{"formula": "(0001)-oriented MgPd6Ga8 surface", "sg": "R-3", "case": "10.3 Å thick layer", "xc": "MS-PBEl", "remark": "doubtful: it includes the strain energy of another functional's geometry", "surface energy [J/m²]": 1.17}
{"formula": "La2O3-type diuranium trinitride", "xc": "DFT (LDA)", "density of states within about 0.4 eV of the Fermi level [states/eV per atom]": 1.416, "spin polarisation near the Fermi level [%]": 42.23, "largest spin moment on one atom [μB]": 0.980}
{"formula": "Mo3VSe7Te", "sg": "Cm", "xc": "r2SCAN+D3(BJ)", "lattice constant a [Å]": 11.59, "lattice constant b [Å]": 6.690, "lattice constant c [Å]": 6.708, "density [g/cm³]": 6.785, "mean distance to the nearest neighbour [Å]": 2.511, "β of the conventional cell [°]": 106.5}
{"formula": "(100)-oriented SrCu2As2 surface", "sg": "P4/nmm", "case": "6.4 Å thick layer", "xc": "r2SCAN+SOC", "work function [eV]": 4.10}
{"formula": "SnGeS2Se2", "sg": "Cm", "xc": "SevenNet-0+D3(BJ) (machine-learned potential)", "bulk modulus [GPa]": 23}
{"formula": "CoAsO4", "sg": "C2/m", "case": "isolated sheet, number of layers: 2", "xc": "HSE06+D3", "ionization potential [eV]": 9.51}
{"formula": "(11-20)-oriented ordered In0.5Ga0.5As0.5Sb0.5 surface", "sg": "P3m1", "case": "6.5 Å thick layer", "xc": "DFT (PBEsol)", "calculated band gap [eV]": 0.64}
{"formula": "Sc3RhAl3Sn2", "sg": "P-62m", "xc": "DFT (r2SCAN)", "formation energy [eV per atom]": -0.78}
{"formula": "PtCu6", "sg": "R-3m", "case": "neutral Pt vacancy, 28-atom cell", "xc": "HSE12s", "density of states within about 0.4 eV of the Fermi level [states/eV per atom]": 0.215}
{"formula": "Ca2MoAgO6", "sg": "C2/m", "xc": "rMS-RPBEl", "density of states within about 0.4 eV of the Fermi level [states/eV per atom]": 0.233}
{"formula": "Mg6MnGa2", "sg": "P-62m", "case": "(10-10) surface, 13.9 Å film", "xc": "DFT (r2SCAN)", "remark": "not the ground state", "mean distance to the nearest neighbour [Å]": 2.874, "distance between the film's outermost nuclei [Å]": 12.07, "shortest distance between two atoms [Å]": 2.828}
{"formula": "(010)-oriented TaVGe surface", "sg": "Pnma", "case": "6.8 Å thick layer", "xc": "r2SCAN+D3(BJ)-ATM", "surface energy [J/m²]": 2.96}
{"formula": "(110)-oriented In6P2As3Sb surface", "sg": "P2/m", "case": "6.9 Å thick layer", "xc": "DFT (PBEsol)", "surface energy [J/m²]": 0.50}
{"formula": "D022 titanium trialuminide", "case": "substitutional Pd impurity at the Al site (Pd_Al) (site 2 of 2), sublattice concentration 1/27", "xc": "DFT (r2SCAN)", "substitution energy [eV]": -0.12}
{"formula": "stannite Cu2ZnSiTe4", "case": "substitutional vanadium impurity at the Si site, sublattice concentration 1/4", "xc": "r2SCAN+rVV10", "substitution energy [eV]": -0.27}
{"formula": "L12 MnPt3", "case": "substitutional Pd impurity at the Mn site (Pd_Mn), sublattice concentration 1/8", "xc": "hybrid DFT (HSE06)", "remark": "doubtful: it includes the strain energy of another functional's geometry", "substitution energy [eV]": 2.36}
{"formula": "Hf5AgSn3", "sg": "P63/mcm", "case": "neutral Hf on the Ag site (Hf_Ag), 36-atom simulation cell", "xc": "DFT (r2SCAN)", "mean outward shift of the defect site's first shell of neighbours [Å]": 0.089, "largest shift of a host atom [Å]": 0.149}
{"formula": "KAg2VO4", "sg": "I-42m", "xc": "DFT (LDA)", "calculated band gap [eV]": 1.20}
{"formula": "(100)-oriented Cu2SnTe3 surface", "sg": "Imm2", "case": "4.3 Å thick layer", "xc": "DFT (r2SCAN)", "ionization potential [eV]": 4.66}
{"formula": "(110)-oriented La4PdAg3 surface", "sg": "P4/mmm", "case": "5.3 Å thick layer", "xc": "r2SCAN+rVV10", "work function [eV]": 2.78}
{"formula": "Rb2MnF4 (dirubidium manganese tetrafluoride)", "sg": "C2/m", "case": "substitutional Bi impurity at the Mn site (Bi_Mn), sublattice concentration 1/4", "xc": "DFT (r2SCAN)", "remark": "doubtful", "substitution energy [eV]": 4.26}
{"formula": "CsInVCl6", "sg": "P312", "case": "neutral vanadium interstitial, 27-atom simulation cell", "xc": "DFT (r2SCAN)", "remark": "not the ground state", "largest shift of a host atom [Å]": 1.027}
{"formula": "RbZnP", "sg": "P63/mmc", "case": "(11-20) surface, 10.1 Å film", "xc": "PBEsol+U", "calculated smallest direct gap [eV]": 1.095}
{"formula": "ordered Cd0.8Hg0.2S0.6Te0.4", "sg": "Cm", "xc": "hybrid DFT (HSE06)", "calculated widest gap near the Fermi level [eV]": 0.980, "calculated gap between filled and empty levels [eV]": 0.980}
{"formula": "Nb4Ru5Co", "sg": "C2/m", "xc": "PET-OMat-S (machine-learned potential)", "volume [Å³ per atom]": 15.4}
{"formula": "(10-10)-oriented Mg3Y3Au2Cu surface", "sg": "P-62m", "case": "19.6 Å thick layer", "xc": "DFT (PBEsol)", "density of states within about 0.2 eV of the Fermi level [states/eV per atom]": 0.839}
{"formula": "PdZrMoSe6", "sg": "Cm", "xc": "rVV10", "density of states within about 0.2 eV of the Fermi level [states/eV per atom]": 0.286}
{"formula": "Ag2Al2SeS3", "sg": "C2", "xc": "hybrid DFT (HSE06)", "mean distance from S to its 4 nearest neighbours [Å]": 2.420, "mean distance from Se to its 4 nearest neighbours [Å]": 2.528}
{"formula": "(10-10)-oriented Mg3Y3Rh2Zn surface", "sg": "P-62m", "case": "12.8 Å thick layer", "xc": "DFT (PBEsol)", "surface energy [J/m²]": 1.27}
{"formula": "SnGeSi6", "sg": "P3m1", "case": "neutral Ge vacancy, 32-atom cell, from the pure elements", "xc": "optB88-vdW", "remark": "doubtful: it includes the strain energy of another functional's geometry", "formation energy [eV]": 2.91}
{"formula": "CsTaSBr4", "sg": "C2", "case": "(100) surface, 5.6 Å film", "xc": "DFT (PBEsol)", "electron affinity [eV]": 4.53}
{"formula": "(11-20)-oriented CsMnVCl6 surface", "sg": "P312", "case": "12.6 Å thick layer", "xc": "DFT (PBEsol)", "work function [eV]": 5.26}